{"formula": "MgTiAuAg (110) surface", "sg": "F-43m", "case": "4.6 Å thick film", "xc": "GAM", "near-Fermi-level density of states (DOS, window half-width ≈ 0.2 eV) [states/eV per atom]": 1.078}
{"formula": "BaCoGa4", "sg": "Pmma", "case": "neutral gallium-on-cobalt antisite (GaCo), 24 atoms/cell", "xc": "optB88-vdW", "near-Fermi-level density of states (DOS, window half-width ≈ 0.4 eV) [states/eV per atom]": 0.386}
{"formula": "Ru3Rh3Co", "sg": "R3m", "xc": "DFT-PBEsol", "magnetic moment per atom [Bohr magnetons per atom]": 0.27}
{"formula": "Sc2SbSe", "sg": "Pnma", "xc": "r2SCAN+SOC", "remark": "doubtful: it includes the strain energy of another functional's geometry", "formation energy [eV/atom]": -1.51}